First-principles data

a near-interface C dangling bond backed by three Si, SiO2 on the polar faces of 4H-SiC, model 3 (0.8 Å into the 4H-SiC from interface 2, the C face, (000-1), of 4H-SiC against SiO2, total charge 0, reaction: C• + H2 → C-H + H) was studied in LC-ωPBE (remark: one path at one site in one model; the same calculation in HSE06 missed its lab check), where its initial-state energy on the reaction path, measured from the bare neutral dangling bond and isolated H2 equals 0.26 eV, its transition-state energy, E_TS, with the bare neutral dangling bond and H2 in the gas phase as the energy zero equals 0.93 eV, its energy of the final state with respect to the neutral dangling bond plus free H2 equals 0.23 eV and its total-energy change from separated reactants to separated products equals 0.07 eV.